Calculations on GaMoHf$_{4}$ (space group No. 124) with vdW-DF-cx yield a density of states within about 0.4 eV of the Fermi energy of 0.966 states/eV per atom.
Calculations on VO (space group P63mc) with PBEsol yield a density of states within about 0.4 eV of the Fermi energy of 1.030 states/eV per atom and an energy relative to the R$\bar{3}$m phase of -11.33 meV per atom.